Calculations on CoScO3 [Pnma] with r2SCAN meta-GGA yield a computed minimum vertical gap between the valence and conduction bands of 1.33 eV.
With HSE06 hybrid DFT, we obtain for Y2Ac3Al3O12 [Ia-3d] a computed minimum vertical gap between the valence and conduction bands of 4.73 eV.